## orthorhombic intermetallic Sc6AgGa5 (No. 65)
r2SCAN results
mean Bader charge on scandium atoms: 1.42 e
mean Bader charge on silver atoms: -1.26 e
mean Bader charge on gallium atoms: -1.45 e

## tetragonal trirutile CrTa2O6
r2SCAN+U results
mean Bader charge on chromium atoms: 1.77 e
mean Bader charge on tantalum atoms: 2.94 e
mean Bader charge on oxygen atoms: -1.28 e

## rhombohedral LiPtF6 (lithium platinum fluoride) (No. 148)
r2SCAN results
mean Bader charge on lithium atoms: 0.93 e
mean Bader charge on platinum atoms: 2.33 e
mean Bader charge on fluorine atoms: -0.54 e

## orthorhombic intermetallic NbVFe (No. 74)
r2SCAN results
mean Bader charge on niobium atoms: 0.62 e
mean Bader charge on vanadium atoms: 0.29 e
mean Bader charge on iron atoms: -0.91 e

## hexagonal intermetallic Ta2Mn3Al (No. 194)
r2SCAN results
mean Bader charge on tantalum atoms: 0.57 e
mean Bader charge on manganese atoms: -0.69 e
mean Bader charge on aluminum atoms: 0.93 e

## Ag3WO3F3 (R3)
r2SCAN results
mean Bader charge on silver atoms: 0.78 e
mean Bader charge on tungsten atoms: 3.10 e
mean Bader charge on oxygen atoms: -1.06 e
mean Bader charge on fluorine atoms: -0.76 e

## cubic Eu2Hf2O7 (europium hafnium oxide) (No. 227)
r2SCAN results
mean Bader charge on europium atoms: 2.10 e
mean Bader charge on hafnium atoms: 2.72 e
mean Bader charge on oxygen atoms: -1.38 e

## orthorhombic intermetallic HfRhPdPt (No. 47)
r2SCAN results
mean Bader charge on hafnium atoms: 1.87 e
mean Bader charge on rhodium atoms: -0.50 e
mean Bader charge on palladium atoms: -0.45 e
mean Bader charge on platinum atoms: -0.92 e

## Pb2CrF7 (P21/c)
r2SCAN+U results
mean Bader charge on lead atoms: 1.65 e
mean Bader charge on chromium atoms: 2.05 e
mean Bader charge on fluorine atoms: -0.76 e

## claudetite II (As2O3) (No. 14)
r2SCAN+rVV10 results
mean Bader charge on arsenic atoms: 1.83 e
mean Bader charge on oxygen atoms: -1.22 e

## Sr2Pd3AgAs4 (P-4m2)
r2SCAN results
mean Bader charge on strontium atoms: 1.44 e
mean Bader charge on palladium atoms: -0.40 e
mean Bader charge on silver atoms: -0.03 e
mean Bader charge on arsenic atoms: -0.41 e

## Y2Rh5SiB2 (P4/mbm)
r2SCAN results
mean Bader charge on yttrium atoms: 1.70 e
mean Bader charge on rhodium atoms: -0.62 e
mean Bader charge on silicon atoms: 0.22 e
mean Bader charge on boron atoms: -0.25 e